DFT results

BiSbBr6 (R3), Si substituting for Bi, 1 in 4 by PBE+D3(BJ) -> substitution energy 1.49 eV
B20-type rhodium germanide(0 0 1) slab, slab thickness = 12.1 Å by r²SCAN -> density of states within about 0.2 eV of the Fermi level 0.514 states/eV per atom
copper by GGA-PBEsol (remark: doubtful) -> density 9.298 g/cm³; vs expt.: density 8.94 g/cm³ (annealed)
TaAlCSi (R3m), Ge incorporated on the Si sublattice (Ge_Si), 1 out of 7 by revTPSS -> density of states within about 0.4 eV of the Fermi level 0.281 states/eV per atom
Si2GeSn (P3m1), Ga substituting for Si (next to 1 Si and 3 Sn), 1 in 18 by GGA-PBE -> substitution energy 0.09 eV
Ge5Si (R3), neutral vacancy on the Si sublattice (V_Si) (site 2 of 2), supercell size: 24 atoms by GGA-PBE -> mean outward shift of the defect site's first shell of neighbours -0.303 Å, largest shift of a host atom 0.457 Å
Al3Ag(0 0 1) slab (C2/m), slab thickness = 14.4 Å by GGA-PBEsol -> mean distance to the nearest neighbour 2.742 Å, distance between the film's outermost nuclei 13.19 Å, shortest distance between two atoms 2.663 Å
ScLuY2O6 (R3) by r²SCAN -> mean electron effective mass 0.70 m_e